DFT results

## the gas-phase ligand exchange TiH3Cl + BH3 → TiH4 + BH2Cl
ωB97X-D3(BJ) results
bond length r(Ti–Cl) (reactant 1, reacting bond): 2.17 Å
Mayer bond order of the first reactant's reacting titanium–chlorine bond: 1.12
first reactant's Hirshfeld charge on titanium: 0.52 e
length of the boron–hydrogen bond that reacts in the second reactant: 1.20 Å
Mayer bond order of the reacting B-H bond in the second reactant: 0.98
q_Hirshfeld(B) in reactant 2: 0.18 e

## transition state of the gas-phase silylation Ti(N(CH3)2)2Cl2 + Si2H6 → Ti(N(CH3)2)2(SiH3)Cl + SiH3Cl, along the singlet reaction coordinate
ωB97X-D3(BJ) results
interatomic distance R(Ti-Cl) of the cleaving bond: 2.50 Å
Mayer bond order for the Ti-Cl bond being cleaved: 0.54
breaking Si–Si bond length: 2.73 Å
Mayer bond order of the breaking Si-Si bond: 0.39
length of the developing titanium–silicon bond: 2.63 Å
Mayer bond order of the incipient Ti···Si bond: 0.65